DFT results

| Crystal | Space group | System | Theory | Remark | Result |
|---|---|---|---|---|---|
| m-HfO2 | - | (Sn_Hf–V_O) defect complex, charge -1, spin 1/2, on the O site with 3 Hf at a mean 2.08 Å, about C1 symmetry, nucleus: O with 2 Hf at 2.00 to 2.09 Å and 1 Sn at 2.12 Å, 2.12 Å from the atom with the most spin | PBEsol on HSE06 geometries | - | isotropic ¹⁷O hyperfine coupling a -29.6 MHz; axial ¹⁷O hyperfine coupling b (A∥ = a + 2b) -4.61 MHz; quadrupole coupling eQVzz/h of ¹⁷O -2.11 MHz; net spin on the atom (in its Voronoi cell) 0.037 electrons |
| low quartz (SiO2) | - | (N_O–P_Si) defect complex, charge +1, spin 1/2, about C1 symmetry, nucleus: O with 1 P at 1.53 Å and 1 Si at 1.68 Å, 2.67 Å from the atom with the most spin | HSE06 | - | isotropic ¹⁷O hyperfine coupling a 1.61 MHz; axial ¹⁷O hyperfine coupling b (A∥ = a + 2b) -1.10 MHz; quadrupole coupling eQVzz/h of ¹⁷O -7.45 MHz; field-gradient asymmetry η 0.17; net spin on the atom (in its Voronoi cell) 0.002 electrons; net p spin on the atom (in its PAW sphere) 0.003 electrons |
| rutile GeO2 | P42/mnm | V_Ge, charge -3, spin 1/2, about C1 symmetry, nucleus: O with 3 Ge at 1.87 to 1.91 Å, 2.67 Å from the atom with the most spin | DD-PBE0 on HSE06 geometries | - | isotropic ¹⁷O hyperfine coupling a -3.40 MHz; axial ¹⁷O hyperfine coupling b (A∥ = a + 2b) -3.36 MHz; quadrupole coupling eQVzz/h of ¹⁷O 7.64 MHz; net spin on the atom (in its Voronoi cell) 0.016 electrons |
| B4 ZnO | - | Fe_Zn, charge +1, spin 5/2, about C3v symmetry, nucleus: O with 4 Zn at 1.96 to 2.00 Å, 3.21 Å from the atom with the most spin | HSE06 | - | isotropic ¹⁷O hyperfine coupling a 0.49 MHz; axial ¹⁷O hyperfine coupling b (A∥ = a + 2b) -0.27 MHz; quadrupole coupling eQVzz/h of ¹⁷O 0.19 MHz; field-gradient asymmetry η 0.00; net spin on the atom (in its Voronoi cell) -0.001 electrons; net p spin on the atom (in its PAW sphere) -0.001 electrons |
| monoclinic ZrHfO4 | Pc | Ge_Hf, polar orthorhombic phase, Hf and Zr in alternate (001) planes, charge -1, spin 1/2, about C1 symmetry, nucleus: O with 1 Hf at 2.09 Å, 2 Zr at 2.10 to 2.22 Å and 1 Ge at 2.39 Å, 2.39 Å from the atom with the most spin | HSE06 | this charge is never the stable one | isotropic ¹⁷O hyperfine coupling a -26.0 MHz; axial ¹⁷O hyperfine coupling b (A∥ = a + 2b) -6.34 MHz; quadrupole coupling eQVzz/h of ¹⁷O -0.97 MHz; field-gradient asymmetry η 0.68; net spin on the atom (in its Voronoi cell) 0.046 electrons; net s spin on the atom (in its PAW sphere) 0.003 electrons |
| monoclinic Ga2O3 | - | (N_O–N_O) defect complex, charge -1, spin 1/2, on the O site with 3 Ga at a mean 1.87 Å and the O site with 3 Ga at a mean 1.87 Å, about C2h symmetry, nucleus: O with 3 Ga at 1.83 to 1.97 Å, 2.95 Å from the atom with the most spin, mean of 4 alike | HSE06 | this charge is never the stable one | isotropic ¹⁷O hyperfine coupling a -1.04 MHz; axial ¹⁷O hyperfine coupling b (A∥ = a + 2b) -1.01 MHz; quadrupole coupling eQVzz/h of ¹⁷O 5.08 MHz; field-gradient asymmetry η 0.46; net spin on the atom (in its Voronoi cell) 0.004 electrons; net p spin on the atom (in its PAW sphere) 0.004 electrons |
| cubic Y2O3 | Ia-3 | N_O, charge 0, spin 1/2, about C1 symmetry, nucleus: O with 4 Y at 2.22 to 2.34 Å, 4.6 Å from the atom with the most spin | HSE06 | - | isotropic ¹⁷O hyperfine coupling a -6.45 MHz; axial ¹⁷O hyperfine coupling b (A∥ = a + 2b) -2.65 MHz; quadrupole coupling eQVzz/h of ¹⁷O -0.69 MHz; field-gradient asymmetry η 0.85; net spin on the atom (in its Voronoi cell) 0.015 electrons; net s spin on the atom (in its PAW sphere) 0.001 electrons |
| m-ZrO2 | - | (O_i–O_i) defect complex, charge +1, spin 1/2, about C1 symmetry, nucleus: O with 1 O at 1.45 Å and 3 Zr at 2.19 to 2.30 Å, part of the defect, 4.73 Å from the atom with the most spin | PBEsol on HSE06 geometries | - | isotropic ¹⁷O hyperfine coupling a 0.05 MHz; axial ¹⁷O hyperfine coupling b (A∥ = a + 2b) -0.10 MHz; quadrupole coupling eQVzz/h of ¹⁷O -16.7 MHz; net spin on the atom (in its Voronoi cell) 0.000 electrons |